Calculated properties

| Compound | Symmetry | Case | Theory | Remark | Result |
|---|---|---|---|---|---|
| VAl3 | I4/mmm | D022 structure, in shear on (001) along [110], other stresses relaxed | r2SCAN | run without spin, though a magnetic state lies lower at the highest stress; past the first instability in r2SCAN | strain along the plane normal under 21% shear 3.5 %; strain along the plane normal under 24.5% shear 4.8 %; strain along the plane normal under 28% shear 6.1 % |
| Mg5/Ru(0001) | - | minimum-energy configuration found, non-reacted with the surface | PBEsol | the same calculation in r2SCAN+rVV10 missed its lab check | E_b/n relative to isolated adatoms (positive = attractive) -0.13 eV; energy cost of splitting off one atom as an isolated adatom -0.16 eV; formation energy per atom with respect to bulk metal -0.75 eV; E_b = (E_slab + n E_atom − E_cluster/slab)/n 2.47 eV; energy required to break up into separate 3- and 2-atom clusters on the surface -0.22 eV |
| c-Si | - | defect pair of Ge at a substitutional site and Au at a substitutional site, charge +1, spin 1, about Cs symmetry, nucleus: Si with 3 Si at 2.34 to 2.36 Å and 1 Au at 2.43 Å, 2.43 Å from the atom with the most spin | HSE06 | the ground state is unsure; the isotropic part lacks core polarization | ²⁹Si A-tensor principal component of least magnitude -26.6 MHz; median-magnitude eigenvalue of A(²⁹Si) -27.5 MHz; silicon-29 hyperfine interaction along the principal axis of strongest coupling -77.0 MHz |
| aqueous conversion of [La(SO4)(H2O)8]⁺ (capped square antiprismatic, singlet, ligand bound by 1 sulfuryl O) to [La(SO4)(H2O)7]⁺ (square antiprismatic, singlet, ligand bound by 1 sulfuryl O) | - | balanced by liquid water; ligand, in any protonation state: sulfate | r²SCAN-D4/SMD//B3LYP-D4 with no outer waters | not checked against measurements | standard Gibbs energy change at 25 °C -3.8 kJ/mol |